According to hybrid DFT (HSE06), Rh2ZnGe [P4/mmm] has a density of states within about 0.4 eV of the Fermi level of 0.293 states/eV per atom. At the DFT (LDA) level, the (10-10) surface of CsInBr3 [R-3] (7.0 Å film) shows an ionization potential of 4.94 eV. At the DFT-PBEsol level, orthorhombic ordered In₀.₅Ga₀.₅Se [Pmn2₁] shows a shear modulus (Hill average) of 23.16 GPa, a Young's modulus (Hill average) of 56.96 GPa, a Poisson's ratio (Hill average) of 0.230, a longitudinal speed of sound in a polycrystal of 3.311 km/s, a transverse speed of sound in a polycrystal of 1.962 km/s and an elastic Debye temperature of 225.5 K. At the DFT-PBEsol level, a (111) film of YbPb₃ (~8 Å thick, outermost Pb replaced by Pd) shows a mean distance to the nearest neighbour of 2.836 Å, a height between the outermost atoms of 5.141 Å and a distance from a replaced site to the nearest atom of the rest of the film of 2.678 Å. According to DFT (r2SCAN), a neutral In vacancy in IrInO4 [P2/c] (24-atom cell) has a density of states within about 0.4 eV of the Fermi level of 0.588 states/eV per atom. At the hybrid DFT (HSE06) level, a (010)-oriented surface of orthorhombic Y₇Pt₂Se₂ [Imm2] (15.1 Å thick film) shows a density of states within about 0.2 eV of the Fermi level of 0.705 states/eV per atom. According to HSEsol, a neutral vanadium vacancy in cubic Tl₂VF₆ [Fm3̄m] (36-atom supercell) has a net spin moment of the cell of 1 μB and a largest spin moment on one atom of 0.052 μB. According to DFT-PBEsol, a substitutional As impurity at the Sb site in orthorhombic Na₂AuSb [Cmcm] (on 1 of 8 sublattice sites) has a theoretical widest gap near the Fermi level of 0.216 eV and a theoretical gap between filled and empty levels of 0.216 eV.